Computed values

We ran r²SCAN+rVV10 with HSE06 band edges on a Ru(0001)/SnO$_2$(100) Schottky contact, lattice match 3 (remark: this method failed a lab check: a barrier's change between two metals on one substrate) and found that its electron barrier is -0.156 eV and its hole barrier is 3.01 eV.
When an IrO$_2$(110)/RbI(100) Schottky contact is calculated with r²SCAN+rVV10 with HSE06 band edges (remark: this method failed a lab check: a barrier's change between two metals on one substrate), the electron barrier is 2.50 eV and the hole barrier is 2.11 eV.
When a Ta$_2$C(10-10)/SrCaGe(100) Schottky contact is calculated with r²SCAN+rVV10 with HSE06 band edges (remark: this method failed a lab check: a barrier's change between two metals on one substrate), the electron barrier is 0.280 eV and the hole barrier is 0.577 eV.
When Fm-3m Al(111) on P-3m1 La2O3(0001), fit 3 is calculated with r²SCAN+rVV10 with HSE06 band edges (remark: this method failed a lab check: a barrier's change between two metals on one substrate), the electron barrier is 1.56 eV and the hole barrier is 3.71 eV.
When I4/mmm In(110) on Cmc21 Sr2Nb2O7(010) is calculated with r²SCAN+rVV10 with HSE06 band edges (remark: this method failed a lab check: a barrier's change between two metals on one substrate), the electron barrier is 0.104 eV and the hole barrier is 3.95 eV.
We ran r²SCAN+rVV10 with HSE06 band edges on a Nb$_2$B$_3$(010)/Ba$_2$SnO$_4$(001) Schottky contact (remark: this method failed a lab check: a barrier's change between two metals on one substrate) and found that its electron barrier is 0.244 eV and its hole barrier is 4.18 eV.
When a ZrRu(100)/AlGaN$_2$(010) [wurtzite (10-10)] Schottky contact is calculated with r²SCAN+rVV10 with HSE06 band edges (remark: this method failed a lab check: a barrier's change between two metals on one substrate), the electron barrier is 1.31 eV and the hole barrier is 3.07 eV.
When a Cu(100)/CoSb$_3$(110) Schottky contact is calculated with r²SCAN+rVV10 with HSE06 band edges (remark: this method failed a lab check: a barrier's change between two metals on one substrate), the electron barrier is 0.694 eV and the hole barrier is 0.0996 eV.